Computed values

4H-SiC (P63mc), interstitial C next to interstitial H, 4H polytype, charge 0, Cs symmetry, local vibrational mode: the highest of 7, mainly a stretch of C-H
functional: r2SCAN
share of the mode's kinetic energy (on the defect's H): 0.93
share of the mode's kinetic energy (on the defect's C): 0.07
angle of the motion from the c axis (for the defect's H): 42 degrees